Calculated properties

Task: estimate the PBE+D3 result for ZnGePAs(11-20) (R3m, No. 160) (3.9-Å-thick slab).
Answer: calculated smallest direct gap 1.311 eV

Q: What does PET-OMAD-S (machine-learned potential) give for the neutral titanium vacancy (VTi) in Zr3TiN4 (Pmmm, No. 47) (supercell size: 32 atoms, reference: pure elements)?
A: The defect formation energy is 3.3 eV.